First-principles data

beta-Si3N4, H_i–Ti_Si center, total spin moment of 1 μB in the -2 charge state and 0 μB in the -3 charge state, with a metastable structure in the -2 charge state / r2SCAN (remark: the pair isn't bound at some charges; such barriers missed their lab check, and real ones can be far lower) / classical activation energy for electron capture at charge -2, from the CC diagram 0.14 eV / Marcus barrier for electron capture in charge state -2 0.14 eV / hole capture barrier from Marcus theory (initial charge state -3) 2.38 eV